formula & symmetry & case & functional & result \\
\hline
InGa6As7 & R3m & +1.6% biaxial strain in the (11-20) plane & PET-MAD-S 1.6+D3(BJ) (machine-learned potential) & energy relative to the unstrained cell 5.129 meV/atom; mean in-plane stress, positive in tension 2.141 GPa \\
Nb6CoCu & Pm-3 & +1.6% uniaxial strain along [001] & PBEsol & volume 16.1 Å³/atom \\
trigonal CdZn$_{3}$Te$_{4}$ & #156 & - & optB88-vdW & formation energy -0.44 eV/atom \\
hexagonal Zr$_{3}$Al$_{3}$C$_{5}$ & #194 & -2.4% biaxial strain in the (11-20) plane & PBEsol & strain normal to the (11-20) plane 1.334 % \\
tetragonal Ag$_{3}$CuNi$_{2}$Sn$_{2}$ & #115 & +0.8% biaxial strain in the (001) plane & SevenNet-0 (machine-learned potential) & volume 16.2 Å³/atom \\
orthorhombic Cd$_{3}$SnSe$_{2}$Te$_{2}$ & #47 & on the lattice of Pb3SnSe2Te2 & PBEsol & density of states within about 0.2 eV of the Fermi level 0.198 states/eV per atom \\
hexagonal WSeTe & #187 & +1.5% biaxial strain in the (0001) plane, other dimensions held & rev-vdW-DF2 & mean electron effective mass 0.45 m_e \\
BaSrTa2O6 & P4/mmm & -0.8% uniaxial strain along [100] & PBE & volume 13.5 Å³/atom \\
rocksalt CsBr & - & - & PET-OMat-S (machine-learned potential) & volume 50.6 Å³/atom \\
rhombohedral Ge$_{3}$Si$_{3}$N$_{8}$ & #146 & - & HSE06@PBE & computed band gap 4.44 eV \\
trigonal Ge$_{7}$Sn & #156 & -3% biaxial strain in the (0001) plane & SevenNet-l3i5 (machine-learned potential) & energy relative to the unstrained cell 14.22 meV/atom; mean in-plane stress, positive in tension -3.145 GPa \\
monoclinic HgZn$_{3}$S$_{3}$Te & #8 & -1.5% uniaxial strain along [001] & HSE06+D3(BJ)-ATM & computed band gap 1.01 eV \\